With r2SCAN, we obtain for CaZnF$_4$ [Cmc2$_1$] a band gap pressure coefficient of 4.3 meV/GPa, a calculated volume deformation potential of the band gap a$_V$ of -0.31 eV, a calculated dE_g^dir/d ln V of -2.51 eV and a bulk modulus of 72.2 GPa.

With r2SCAN, we obtain for SrCa$_2$IrO$_6$ [P2$_1$/c] a band gap pressure coefficient of -8.6 meV/GPa, a calculated volume deformation potential of the band gap a$_V$ of 0.92 eV, a calculated dE_g^dir/d ln V of 0.92 eV, a fractional change in magnetic moment per fractional change in volume of 0.09 and a bulk modulus of 107 GPa.

With r2SCAN+U, we obtain for FeV$_3$O$_8$ [P$\bar{1}$] a band gap pressure coefficient of -15.9 meV/GPa, a calculated volume deformation potential of the band gap a$_V$ of 2.58 eV, a calculated dE_g^dir/d ln V of 2.19 eV, a fractional change in magnetic moment per fractional change in volume of 0.23 and a bulk modulus of 162 GPa.

Calculations on boron disulfide (BS$_2$) [P2$_1$/c] with r2SCAN+rVV10 yield a band gap pressure coefficient of -124 meV/GPa, a calculated volume deformation potential of the band gap a$_V$ of 1.71 eV, a calculated dE_g^dir/d ln V of 0.81 eV and a bulk modulus of 13.7 GPa.

With r2SCAN+rVV10, we obtain for Cu(IO$_3$)$_2$·2H$_2$O [P2$_1$/c] a band gap pressure coefficient of -50.9 meV/GPa, a calculated volume deformation potential of the band gap a$_V$ of 1.69 eV, a calculated dE_g^dir/d ln V of 1.69 eV, a fractional change in magnetic moment per fractional change in volume of 0.08 and a bulk modulus of 33.1 GPa.

Calculations on BaAg$_2$SiTe$_2$Se$_2$ [C2] with r2SCAN+rVV10 yield a band gap pressure coefficient of -43.7 meV/GPa, a calculated volume deformation potential of the band gap a$_V$ of 1.29 eV, a calculated dE_g^dir/d ln V of 1.29 eV and a bulk modulus of 29.4 GPa.

With r2SCAN+U, we obtain for Ba2CeSbO6 [C2/m] a band gap pressure coefficient of -2.2 meV/GPa, a calculated volume deformation potential of the band gap a$_V$ of 0.29 eV, a calculated dE_g^dir/d ln V of 0.23 eV, a fractional change in magnetic moment per fractional change in volume of 0.03 and a bulk modulus of 130 GPa.

Calculations on Ca$_2$MnO$_3$ [I4/mmm] with r2SCAN+U yield a band gap pressure coefficient of 29.9 meV/GPa, a calculated volume deformation potential of the band gap a$_V$ of -3.75 eV, a fractional change in magnetic moment per fractional change in volume of 0.07 and a bulk modulus of 125 GPa.

With r2SCAN, we obtain for Ir2Se3 [R-3c] a band gap pressure coefficient of -2.0 meV/GPa, a calculated volume deformation potential of the band gap a$_V$ of 0.30 eV, a calculated dE_g^dir/d ln V of -0.90 eV and a bulk modulus of 148 GPa.

With r2SCAN, we obtain for MnTiVSe4 [Cm] a band gap pressure coefficient of -7.1 meV/GPa, a calculated volume deformation potential of the band gap a$_V$ of 0.43 eV, a calculated dE_g^dir/d ln V of 0.88 eV, a fractional change in magnetic moment per fractional change in volume of 0.35 and a bulk modulus of 60.1 GPa.

With r2SCAN+rVV10, we obtain for C$_{13}$H$_8$AgF$_3$N$_4$O$_3$S$_2$ [P$\bar{1}$] a band gap pressure coefficient of -58.1 meV/GPa, a calculated volume deformation potential of the band gap a$_V$ of 0.90 eV, a calculated dE_g^dir/d ln V of 0.81 eV and a bulk modulus of 15.5 GPa.

Calculations on Zn$_3$Fe$_8$GaO$_{16}$ [Pm] with r2SCAN+U yield a band gap pressure coefficient of -12.3 meV/GPa, a calculated volume deformation potential of the band gap a$_V$ of 2.28 eV, a fractional change in magnetic moment per fractional change in volume of 0.05 and a bulk modulus of 185 GPa.